First-principles data

r2SCAN meta-GGA run on YSc2In3N6 (space group No. 107) finished: energy relative to the P4mm order with 40% unlike pairs = -4.331 meV/atom